{"formula": "IrCl3* on Si-terminated IrSi(011) (b < a < c) at a preadsorbed Cl coverage of 7.6 nm⁻²", "case": "1.57 nm² surface supercell", "xc": "optB88-vdW//rev-vdW-DF2", "remark": "a rough estimate, and no saddle; the path's top lies elsewhere", "energy to press the molecule through the layer, relative to the gas [eV]": 0.97}
{"formula": "GaN (P63mc) with Sn on 1.39% of the N sites (6.1×10²⁰ cm⁻³)", "case": "periodic array of neutral dopants, at the undoped r2SCAN lattice, no spin-orbit coupling", "xc": "LAK on r²SCAN geometries", "remark": "not checked against measurements; one dopant per cell can't show mixed charge states", "number of free carriers per dopant in the host's bands": 0.00}
{"formula": "Zn-doped Σ7 (321)[-111] symmetric tilt grain boundary of bcc Mo", "case": "substitutional at Mo site, 2.69 solute atoms/nm²", "xc": "r²SCAN + Landauer transport", "remark": "this method missed its lab check on pure metals' clean boundaries; may not be converged", "specific resistance added to the clean boundary's [fΩ m²]": 0.266, "specific resistance [fΩ m²]": 1.03, "mean electron reflection probability [%]": 55.1, "Landauer conductance per area [×10¹⁵ S/m²]": 0.5339}
{"formula": "parallel bilayer of CdI2-type ZnCl2 on HfS2 in AbC BcA stacking", "case": "registry given bottom first, anions in caps, strained to a shared lattice constant a", "xc": "r²SCAN+rVV10", "remark": "not checked against measurements", "calculated band gap [eV]": 1.47}
{"formula": "m-ZrO2", "case": "nitrogen interstitial defect, spin state with total moment 1 μB for defect charge +4 and 0 μB for defect charge +3, metastable form of the defect at charge +4", "xc": "DD-r²SCAN", "remark": "one charge is never the lowest (negative U); such values missed their lab check", "vertical emission energy if radiative (electron capture at charge +4) [eV]": 4.25}
{"formula": "the reaction CCO* → CO* + C* on Al/Ru-terminated RuAl(110)", "xc": "r²SCAN+rVV10//rev-vdW-DF2", "remark": "not checked against measurements; the slab's lower magnetic state isn't used", "reaction energy (each species adsorbed separately) [eV]": -1.29}
{"formula": "w-AlN", "case": "antimony on the nitrogen site, spin magnetic moments of 0 and 1 μB in charge states +6 and +5, respectively", "xc": "HSE06 hybrid DFT", "remark": "one charge is never the lowest (negative U); an unsure charge correction", "transition level above valence band (+6/+5) [eV]": 0.83, "transition level below conduction band (+6/+5) [eV]": 4.77}
{"formula": "a-InGaO (In:Ga = 1:5)", "case": "Ga atom (bonded to 5 O at 1.88 to 2.05 Å), melt-quench model no. 3, without defects", "xc": "HSE06 on r²SCAN geometries", "remark": "such values missed their lab check; a learned potential made the glass; the sign means little, as η is near 1", "quadrupole coupling C_Q of ⁷¹Ga [MHz]": 22.9}
{"formula": "wurtzite GaN", "sg": "P63mc", "case": "Be on Ga's site next to a vacancy of N, charge +1, spin 1/2, about C3v symmetry, nucleus: Ga with 4 N at 1.93 to 1.98 Å, 3.08 Å from the atom with the most spin, mean of 6 alike", "xc": "HSE06 hybrid DFT", "remark": "this charge is never the stable one; rough, as it's sensitive to the k-mesh; the isotropic part lacks core polarization", "isotropic ⁶⁹Ga hyperfine coupling a [MHz]": 24.3, "axial ⁶⁹Ga hyperfine coupling b (A∥ = a + 2b) [MHz]": 1.41}
{"formula": "zinc-blende CdS", "sg": "F-43m", "case": "interstitial Pt", "xc": "DD-RSH-CAM", "remark": "a lower state may be missing; a further charge may be stable; this method missed its lab check", "highest stable charge [e]": 2, "lowest stable charge [e]": 0.00}
{"formula": "O interstitial in an electrode/dielectric/electrode stack of amorphous Al2O3 between TiN(001)", "case": "interface 1, 2.1 Å on the electrode side, density per area 8.6×10¹³ cm⁻²", "xc": "HSE06 hybrid DFT", "remark": "one site in one model; the defect moves or rebonds away from this site; includes a wider rearrangement of the stack; only its sign was checked against measurements", "shift of the electron barrier (positive if the effective work function rises) [eV]": -0.03}
{"formula": "interstitial N near the interface of amorphous HfO2 on amorphous In3GaZn2O8", "case": "0.6 Å into the amorphous In3GaZn2O8 from interface 2, bonded to 2 O at charge +3, bonded to 2 Hf + 1 In + 1 O at charge -1", "xc": "HSE06 hybrid DFT", "remark": "one site in one model; the glass itself may hold the carrier; includes a wider rearrangement of the stack; not converged with the cell's size; this method missed its lab check", "transition level above valence band of amorphous In3GaZn2O8 (+3/+2) [eV]": 1.42, "transition level below conduction band of amorphous In3GaZn2O8 (+3/+2) [eV]": 0.84, "transition level above valence band of amorphous HfO2 (+3/+2) [eV]": 1.41, "transition level below conduction band of amorphous HfO2 (+3/+2) [eV]": 4.15, "transition level above valence band of amorphous In3GaZn2O8 (+2/+1) [eV]": 1.94, "transition level below conduction band of amorphous In3GaZn2O8 (+2/+1) [eV]": 0.33}
{"formula": "diamond-cubic Ge", "case": "substitutional chromium dopant, neutral defect with 2 unpaired electrons, concentration 1 × 10²⁰ cm⁻³", "xc": "PBEsol (partly with r²SCAN force constants) + T-matrix and Boltzmann transport", "remark": "the same calculation in r2SCAN missed its lab check; leaves out scattering by the defect's spin or reorientation; from a small supercell, whose images affect the defect strongly; the host's gap nearly or wholly closes in this functional; sensitive to a small gap between the defect's levels", "reduction of the lattice thermal conductivity at 300 K [%]": 40, "added thermal resistivity at 300 K [m K/kW]": 13}
{"formula": "zinc-blende GaAs", "sg": "F-43m", "case": "carbon on the arsenic site paired with an arsenic antisite on the gallium site, charge -1, atom: As with 1 C at 2.05 Å and 3 As at 2.64 to 2.72 Å, part of the defect", "xc": "HSE06 ΔSCF on r²SCAN geometries", "remark": "such values missed their lab check; one k-point can split like atoms by about 0.3 eV", "core-level As 3d binding-energy shift (relative to the perfect crystal) [eV]": 0.61}
{"formula": "bridged organosilica glass (SiCOH) with 25% CH2 and 75% O bridges (simulated as Si32C16O48H32)", "case": "reaction Si-O + H2S → Si-SH + H-O of one molecule with one Si-O bond, attack on Si bonded to 3 O and 1 C, cleaving one 1.64 Å bond to O that bridges 2 Si at 135°, site chosen for low TS energy", "xc": "transition-state theory on r²SCAN+rVV10", "remark": "not checked against measurements; the glass is a bond-switching model; rough, as the saddle's unstable mode wasn't resolved; no tunnelling or back reaction", "log10 of the prefactor in s⁻¹ (including the zero-point term, 25 °C)": 11.1, "log10 of the rate constant in s⁻¹ (once the molecule is beside the bond, 400 °C)": -0.7, "log10 of the rate per bond in s⁻¹ (in equilibrium with the gas at 1 bar, 400 °C)": -6.9, "log10 of the prefactor in s⁻¹ (including the zero-point term, 400 °C)": 11.2, "log10 of the rate constant in s⁻¹ (once the molecule is beside the bond, 900 °C)": 4.4, "log10 of the rate per bond in s⁻¹ (in equilibrium with the gas at 1 bar, 900 °C)": -1.8}
{"formula": "silicon vacancy (V_Si) in the vicinity of the Si(001)-Si2N2O interface", "case": "0.9 Å into the Si from interface 2, at a site bonded to 1 N + 1 O + 2 Si, Fermi level at the VBM of Si, against Si", "xc": "HISS", "remark": "one site in one model; includes a wider rearrangement of the stack; not checked against measurements", "formation energy (charge -2) [eV]": 5.78}
{"formula": "Nb5B6", "sg": "Cmmm", "case": "a < b setting", "xc": "RPBE + Boltzmann transport", "remark": "the same calculation in r2SCAN missed its lab check", "phonon-limited resistivity at 295 K (along a) [μΩ cm]": 11.4, "phonon-limited resistivity at 295 K (along b) [μΩ cm]": 12.7, "phonon-limited resistivity at 295 K (along c) [μΩ cm]": 14.5, "phonon-limited resistivity at 295 K (averaged over directions) [μΩ cm]": 12.8}
{"formula": "α-cristobalite SiO2(101) with 4.9 single silanols per nm²", "case": "band of the Si-O stretch of OH bonded to Hf and Si (one mode per cell) at the reacting site after the step O-HfCl3* + NH3 → O-HfCl2(NH2)* + HCl (earlier: HfCl4 binds at O-H and loses Cl as HCl), 1.6 nm² cell", "xc": "r²SCAN+rVV10", "remark": "such values missed their lab check in r2SCAN+rVV10; the product may have lower forms", "harmonic wavenumber [cm-1]": 836, "harmonic wavenumber with D in place of H [cm-1]": 852}
{"formula": "TaSi2", "sg": "P6222", "case": "suspended (0001)-oriented film, 1.31 nm in thickness,, 6 atomic layers thick, [10-10] transport direction, T = 300 K", "xc": "PBEsol + non-self-consistent spin-orbit coupling on rescaled r²SCAN geometries", "remark": "not checked against measurements", "ballistic conductance per width [G₀/nm]": 8.46, "ballistic conductance per cross-sectional area [×10¹⁵ S/m²]": 0.501, "ratio to the bulk's ballistic conductance per area": 1.40, "ratio to the bulk's conductivity (at the same constant relaxation time)": 0.956}
{"formula": "amorphous In-Ga-Zn oxide (In:Ga:Zn = 2:1:2)", "case": "O atom (bonded to 1 In and 3 Zn; 3.46 Å from the defect) at interstitial H (charge -1; as a hydroxyl; nearest metals Zn at 2.4 Å, In at 2.5 Å, Zn at 2.6 Å, Zn at 3.0 Å and In at 3.0 Å)", "xc": "LAK on r²SCAN geometries", "remark": "such values missed their lab check; a learned potential made the glass; it may ionize in a larger cell; metals trap two of the electrons, and in HSE06 such forms are almost never as stable as charge +1; includes a lasting rearrangement of the glass", "quadrupole coupling C_Q of ¹⁷O [MHz]": -1.66}
{"formula": "O-vacancy defect near the interface between HfO2 and Ge(001)", "case": "0.2 Å into the amorphous HfO2 from interface 2, the lower (001) face of Ge against HfO2, at a site bonded to 2 Ge + 1 Hf", "xc": "HSE06 hybrid DFT", "remark": "one site in one model; one charge is only metastable; includes a wider rearrangement of the stack; this method missed its lab check; includes rebonding", "vertical level above valence band of Ge (charge -1 to 0) [eV]": 0.93, "relaxation energy after the vertical transition (charge -1 to 0) [eV]": 0.62, "mass-weighted displacement ΔQ between the charge states (0/-1) [amu^½ Å]": 17.8}
{"formula": "vacant O site near the interface of orthorhombic-phase Hf0.5Zr0.5O2(100) on amorphous Al2O3", "case": "2.1 Å into orthorhombic Hf0.5Zr0.5O2 from interface 2, site bonded to 1 Hf + 2 Zr", "xc": "HSE06 hybrid DFT", "remark": "one site in one model; this method missed its lab check", "effective correlation energy U (charge +1) [eV]": 0.37, "effective correlation energy U (charge 0) [eV]": 1.21, "effective correlation energy U (charge -1) [eV]": -0.10}
{"formula": "amorphous Al2O3 with a surface OH density of 7.2 nm⁻²", "case": "N atom (in C12H31MoN4; bonded to H, 2 C and Mo; donating an H bond to O) of reacted Mo(NtBu)2(NMe2)2 (turned into C12H31MoN4 (with H from the slab, on O)), areal coverage of 0.45 per square nanometer", "xc": "HSE06 ΔSCF on r²SCAN+rVV10 geometries", "remark": "not checked against measurements; one small patch, and a learned potential made the glass; the surface is metastable, as it has a lower form; other products may be lower", "core-level N 1s binding-energy shift (relative to N bonded to 2 C and Mo in gaseous Mo(NtBu)2(NMe2)2) [eV]": 2.05}
{"formula": "O vacancy near the amorphous Al2O3/amorphous SiO2 interface", "case": "a-Al2O3 side of interface 1, d = 2.6 Å", "xc": "HSE06 hybrid DFT", "remark": "one site in one model; a metastable level; the glass itself may hold the carrier; includes a wider rearrangement of the stack; this method missed its lab check", "transition level above valence band of amorphous Al2O3 (-1/-2) [eV]": 4.58}